| compound | case | theory | remark | ¹⁷O quadrupole coupling constant (C_Q) [MHz] |
|---|---|---|---|---|
| amorphous In-Zn oxide (In:Zn = 1:2) | O atom (bonded to 4 Zn at 1.92 to 2.07 Å), defect-free, quenched sample 5 | r2SCAN with semicore states | such values missed their lab check; a learned potential made the glass | -1.48 |
| a-GaZnO (Ga:Zn = 5:1) | O atom (bonded to 2 Ga and 1 Zn at 1.80 to 2.11 Å), defect-free, quenched sample 7 | r2SCAN with semicore states | such values missed their lab check; a learned potential made the glass | 4.63 |